Computed values

Calculations on detachment of the C(CH2)CHCHCHCH ring from Pt(cyclo[C(CH2)CHCHCHCH])(CH3)3* on Pt(111), with the ring and Pt(CH3)3 both remaining adsorbed with harmonic transition-state theory on RPBE//rev-vdW-DF2 yield a log10 of the backward rate constant in s⁻¹ (300 °C, per site at unit coverages) of -2.7.

With r²SCAN, we obtain for tantalum in place of an ruthenium atom in amorphous Ru72B28 (mean over sites) (remark: a learned potential made the glass) a Bader charge of Ta of 1.48 e, a Bader volume of Ta of 11.8 Å³, a magnetic moment of Ta of 0 μB and a distance from Ta to its nearest atom of 2.38 Å.

Calculations on Si on Zr's site next to Ti on Zr's site in monoclinic ZrO2 in P21/c (charge -1, spin 1/2, about C1 symmetry, nucleus: Zr with 7 O at 2.06 to 2.29 Å, 3.34 Å from the atom with the most spin) with HSE06 (remark: hardly checked against measurements for such a metal; the isotropic part is numerically unsure by about 3 MHz; the isotropic part lacks core polarization) yield an isotropic ⁹¹Zr hyperfine coupling a of -6.16 MHz.

Calculations on a Hf atom (in C6H16HfN2O; bonded to O and 2 N, and to 2 O of the surface) of the adsorbed product of the step O-Hf(NEtMe)3* + O → O-HfO(NEtMe)2* + NEtMe (earlier: Hf(NEtMe)4 binds at O-H and loses NEtMe as HNEtMe) on SiO2(101) (α-cristobalite, single SiOH: 4.9 nm⁻²) (coverage 0.61 per nm²) with PBEsol ΔSCF on r2SCAN+rVV10 geometries (remark: not checked against measurements; the product may have lower forms; less sure for a transition metal in a compound) yield a core-level Hf 4f7/2 binding-energy shift (relative to Hf bonded to 4 N in gaseous Hf(NEtMe)4) of 1.31 eV.

With a collision-limit estimate on r2SCAN-D4//PBE0-D3(BJ), we obtain for the gas-phase reaction Ni(C5Me5)2 → Ni(C5Me5) + C5Me5 (remark: not checked against measurements; a ground state's spin is unsure) a log10 of an upper bound on the high-pressure rate constant in s⁻¹ (200 °C) of -19.8, a log10 of an upper bound on the high-pressure rate constant in s⁻¹ (300 °C) of -12.7 and a log10 of an upper bound on the high-pressure rate constant in s⁻¹ (400 °C) of -7.7.

With PBEsol ΔSCF on r2SCAN+rVV10 geometries, we obtain for an N atom (in C6H18HfN3; bonded to 2 C and Hf; accepting an H bond from N; one of 3 alike) of the adsorbed product of the step N-H* + Hf(NMe2)4 → N-Hf(NMe2)3* + HNMe2 on θ-TaN(0001), with a full layer of NH in the places of the next N (coverage 1.12 per nm²) (remark: its lab check passed, but had no case like this; an idealized termination; the program warned about the relaxation's electronic state; the slab is probably too thin, so it may be 0.4 eV off; the product may have lower forms) a core-level N 1s binding energy (from the Fermi level, calibrated to one measured line) of 397.73 eV and a core-level N 1s binding-energy shift (relative to the substrate's own line) of -0.50 eV.

With GGA-PBEsol, we obtain for vacancy-compensated Ba-doped Hf0.5Zr0.5O2 in the antipolar Pbca structure, 3.12% Ba on cation sites, 1.56% V_O on O sites (clamped to the polar phase's (001) plane at +3% biaxial strain, in its own lowest orientation, one quasi-random Zr16Hf15BaO63 cell) (remark: not checked against measurements) an energy relative to the polar Pca21 film of -33.8 meV per formula unit.

With r2SCAN with semicore states, we obtain for an O atom (bonded to 2 In, 1 Ga and 1 Zn at 2.00 to 2.24 Å) in amorphous mixed oxide of indium, gallium and zinc in the atomic proportions 4:1:1 (defect-free, quenched sample 6) (remark: such values missed their lab check; a learned potential made the glass) a quadrupole coupling C_Q of ¹⁷O of -3.18 MHz.

With HSE06, we obtain for Nb on the Si site (Nb_Si) in β-silicon nitride in P6_3/m (charge 0, spin 1/2, about Cs symmetry, nucleus: Si with 4 N at 1.70 to 1.73 Å, 3.2 Å from the atom with the most spin) (remark: the isotropic part lacks core polarization) a principal ²⁹Si hyperfine value (smallest in size) of -27.0 MHz, a principal ²⁹Si hyperfine value (middle in size) of -27.2 MHz and a principal ²⁹Si hyperfine value (largest in size) of -33.2 MHz.

Calculations on a surface Si atom (bonded to F and 3 Si, and to O of the adsorbate; 1.4 Å below the adsorbate-free surface's top heavy atom) beside intact adsorbed AlMe2(OiPr) on silicon (100) surface in the 2×1 reconstruction with one fluorine atom bonded to each dimer atom (coverage 0.85 per nm²) with r2SCAN on r2SCAN+rVV10 geometries (remark: at best metastable, as a reacted form is lower) yield a Bader charge of Si (ground state) of 1.55 e and a Bader charge of Si (with the core hole, counting its charge) of 0.48 e.

Calculations on a Zn atom (with a share of the trapped electrons; neighbours O at 1.98, 2.17 and 2.20 Å; nearest metal In at 2.58 Å; 1.57 Å from the defect) at an O vacancy with one H 3.0 Å away (charge -1; as H on metal; the missing O was bonded to 1 In, 1 Ga and 1 Zn; the metals nearest to the vacant site are Zn at 1.6 Å, In at 2.0 Å, Ga at 2.5 Å, Zn at 3.1 Å and Zn at 3.5 Å) in amorphous InGaZnO4 (cooled at 270 K/ps) with r2SCAN ΔSCF (remark: not checked against measurements; a learned potential made the glass; it may ionize in a larger cell; metals trap two of the electrons, and in HSE06 such forms are almost never as stable as charge +1; includes a lasting rearrangement of the glass; without the cell's charged background, about 0.2 eV higher per unit of positive charge) yield a core-level Zn 2p binding-energy shift (relative to its element's mean in the defect-free film) of -0.02 eV.

With DD-PBE0 on HSE06 geometries, we obtain for Ni at an interstitial site (Ni_i) in α-alumina (charge -1, spin 1/2, about C1 symmetry, nucleus: Al with 5 O at 1.79 to 2.15 Å and 1 Ni at 2.18 Å, 2.18 Å from the atom with the most spin) (remark: this charge is never the stable one; the isotropic part lacks core polarization) an isotropic ²⁷Al hyperfine coupling a of 119 MHz and an axial ²⁷Al hyperfine coupling b (A∥ = a + 2b) of 3.16 MHz.

With r2SCAN on HSE06 geometries, we obtain for an O self-interstitial complexed with Zr on the Hf site (O_i–Zr_Hf) in monoclinic hafnium oxide in P2_1/c (charge -1, spin 1/2, about C1 symmetry, nucleus: O with 1 O at 2.03 Å and 3 Hf at 2.08 to 2.20 Å, 2.03 Å from the atom with the most spin) (remark: this charge is never the stable one; in a test radical the isotropic part was over 25% off the all-electron value) an isotropic ¹⁷O hyperfine coupling a of -70.8 MHz and an axial ¹⁷O hyperfine coupling b (A∥ = a + 2b) of -64.3 MHz.

With transition-state theory on RPBE with PBEsol's prefactor, we obtain for Ru/V(110), single adatom at a close-packed step (remark: the same calculation in r2SCAN+rVV10 missed its lab check on barriers) a rate per path of hopping along the step's foot (25 °C) of 2e+06 s⁻¹, a rate per path of hopping along the step's foot (100 °C) of 3.4e+07 s⁻¹, a rate per path of hopping along the step's foot (250 °C) of 8.5e+08 s⁻¹ and a rate per path of hopping along the step's foot (400 °C) of 5.1e+09 s⁻¹.

Calculations on the reaction NH2* + O* → NH* + OH* on the Si/Ti-terminated Ti5Si3(0001) surface with harmonic transition-state theory on optB88-vdW//rev-vdW-DF2 (remark: the same calculation in rev-vdW-DF2 missed its lab check on barriers; the program warned about an electronic state; an adsorbed atom has sunk below the surface; a much lower path may exist) yield a log10 of the forward rate constant in s⁻¹ (200 °C, per site at unit coverages) of -15.3, a log10 of the forward rate constant in s⁻¹ (300 °C, per site at unit coverages) of -10.5 and a log10 of the forward rate constant in s⁻¹ (400 °C, per site at unit coverages) of -7.0.

With HSE06, we obtain for a missing O atom (v_O) in magnesium oxide in Fm-3m (net spin 0 μB at charge +2 and 1 μB at charge +1) a mass-weighted displacement ΔQ between the charge states (+2/+1) of 1.42 amu^½ Å and a largest displacement of an atom between the charge states (+2/+1) of 0.09 Å.

With PBEsol on r2SCAN geometries, we obtain for Be diffusion via vacancies in titanium disilicide in Cmcm (on Si's site, paired with a vacancy of Si, axes a < c < b) (remark: not checked against measurements) a solute-vacancy binding energy (positive if they attract) of -0.21 eV.

Calculations on C on the O site (C_O) in beta-gallium oxide in C2/m (charge -1, spin 1/2, on the O site with 3 Ga at a mean 1.87 Å, about Cs symmetry, nucleus: Ga with 4 O at 1.84 to 1.85 Å, 3.36 Å from the atom with the most spin, mean of 2 alike) with HSE06 (remark: the sign means little, as η is near 1) yield a quadrupole coupling eQVzz/h of ⁶⁹Ga of -12.1 MHz and a field-gradient asymmetry η of 0.98.

Calculations on Al on Ge's site next to F on O's site in α-quartz GeO2 in P3121 (charge +1, spin 1/2, about C1 symmetry) with HSE06 (remark: HSE06, which gave the structure, may spread the hole too far) yield a net spin on all the Al atoms of -0.01 electrons, a net spin on all the F atoms of 0.00 electrons, a net spin on all the Ge atoms of -0.01 electrons and a net spin on all the O atoms of 1.03 electrons.

Calculations on a single V atom adsorbed on monolayer MoSe2 with transition-state theory on HSE06//r2SCAN+rVV10 with r2SCAN+rVV10's prefactor (remark: the same calculation in r2SCAN+rVV10 missed its lab check on barriers) yield a rate per path of hopping in the easiest direction (25 °C) of 3.3e+06 s⁻¹, a rate per path of hopping in the easiest direction (100 °C) of 6.5e+07 s⁻¹, a rate per path of hopping in the easiest direction (250 °C) of 1.9e+09 s⁻¹ and a rate per path of hopping in the easiest direction (400 °C) of 1.3e+10 s⁻¹.

Calculations on the (OH)_Te substitutional defect in an isolated GaTe monolayer with HSE06 yield a highest stable charge of 1 e and a lowest stable charge of -1 e.

Calculations on B on Al's site next to Hf on Al's site in wurtzite AlN in P63mc (charge +1, atom: B with 4 N at 1.63 to 1.69 Å, part of the defect) with r2SCAN ΔSCF (remark: such values missed their lab check, which had only other elements) yield a core-level B 1s binding-energy shift (relative to B on Al's site at charge 0) of 0.49 eV, an initial-state part of the B 1s shift (relative to B on Al's site at charge 0) of 0.49 eV and a final-state (screening) part of the B 1s shift (relative to B on Al's site at charge 0) of 0.00 eV.

Calculations on substitutional Zn on an Al site near the amorphous Al2O3/amorphous InGaZnO4 interface (5.0 Å into the amorphous Al2O3 from interface 1, at a site bonded to 5 O) with HSE06 (remark: one site in one model) yield a net spin moment (charge state +1) of 2 μB, a length of the Zn atom's shortest bond, to O (charge state +1) of 1.913 Å, an intrinsic atomic orbital (IAO) charge of the Zn atom (charge state +1) of 1.59 e and a largest Hirshfeld spin of one atom, on O (charge state +1) of 0.58 μB.

Calculations on an O atom (bonded to 1 In and 3 Zn; 3.17 Å from the defect) at an O vacancy holding one H (charge -1; as H on metal; the missing O was bonded to 1 In and 2 Zn; nearest metals Zn at 1.6 Å, Zn at 1.8 Å, In at 1.8 Å, Zn at 2.8 Å and In at 2.9 Å) in amorphous mixed oxide of indium, gallium and zinc in the atomic proportions 1:1:4 with r²SCAN (remark: such values missed their lab check; a learned potential made the glass; metals trap two of the electrons, and in HSE06 such forms are almost never as stable as charge +1) yield a quadrupole coupling C_Q of ¹⁷O of -1.60 MHz and a field-gradient asymmetry η of 0.24.